Calculated properties

GeSi3O8 (P-4), boron on the silicon site (site 1 of 2), 1 of 6 replaced / PBEsol / net magnetic moment of the simulation cell (spin only) 1 μ_B / maximum atom-resolved spin moment 0.369 μ_B
D022-TiGa3 (100) surface, film 3.8 angstroms in thickness / PBE (remark: doubtful) / N(E) within ~0.2 eV of EF 0.730 states/eV per atom
HfZrCl8 (hafnium zirconium chloride) (P2) / PBE+D3(BJ) / formation energy per atom -1.96 eV per atom
YTeCl (11-20) surface (P63mc), film 4.2 angstroms in thickness / HSE06@PBE / ionisation energy 6.15 eV
B2 CoFe (Pm-3m), (110) surface, 7.9 Å film / LDA (remark: doubtful) / spin polarisation in the vicinity of the Fermi level -54.94 %
ZrSSe, freestanding sheet / HSE06 / theoretical widest gap in the density of states around EF 1.579 eV / theoretical electronic gap between occupied and empty levels 1.579 eV
Na4Mg4Sb3P (Cm) / PBEsol / effective mass of electrons 0.10 mₑ
Sb4Se3S3, freestanding sheet / PBE / enthalpy of mixing from the two-dimensional end members Sb2S3 and Sb2Se3 of the same structure type 5.894 meV per atom